First-principles data

formula & system & method & remark & ionization potential [eV] \\
\hline
indium monoselenide (InSe) & 2D sheet & DFT-PBEsol & - & 6.0 \\
TiSn$_2$Se$_6$ & 2D sheet, uniaxial ε = +1.5% along the shortest lattice translation & LAK & - & 6.1 \\
SnPtSe$_4$ & 2D sheet & rVV10 & - & 5.5 \\
PbSnCl$_4$ & 2D sheet, uniaxial ε = +1% along the shortest lattice translation & DFT-PBE & - & 6.8 \\
tin diselenide (SnSe$_2$) & 2D sheet & HSE06@PBE & - & 6.5 \\
lead(II) oxide (PbO) & 2D sheet, uniaxially strained by +2% along a shortest lattice vector, transverse dimensions unchanged & PBE+D3(BJ) & - & 4.8 \\
ZrAsBr & 2D sheet, uniaxial strain of +2.4% in the sheet plane, transverse to the shortest primitive vector, no Poisson relaxation & PW91 & doubtful & 5.3 \\
MoSe2 & sheet & DFT (LDA) & - & 5.6 \\
Ge$_2$BiSb$_3$Te$_8$ & 2D sheet, strained +1.5% along both in-plane axes & PW91 & doubtful & 4.7 \\
Zr$_2$S$_3$Se & 2D sheet, strained +1.6% along both in-plane axes & LDA+SOC & - & 6.8 \\
SnSSe & 2D sheet & hybrid DFT (HSE06) & doubtful & 6.8 \\
tungsten diselenide (WSe$_2$) & 2D sheet, strained +2% along both in-plane axes & rSCAN & - & 5.5 \\